Calculated properties

compound	space group	system	method	calculated VBM–CBM gap [eV]
BaZrNb2O8	No. 164	-	HSE06	5.72
HfZrN2	P63/mmc	-	HSE06	0.00
BaCuGa3	No. 107	-	PBEsol	0.00
Zr3C(11-20) slab	No. 166	film thickness 8.1 Å	r2SCAN	0.00
Ba2HfOS3(010) slab	No. 71	film thickness 10.0 Å	HSE06	2.75
In2Sn7	No. 162	-	HSEsol	0.00
Ru2ZnAl3	P4/mmm	-	HSE06	0.00
Cd2Hg2STe3(010) slab	No. 8	film thickness 4.5 Å	HISS	2.60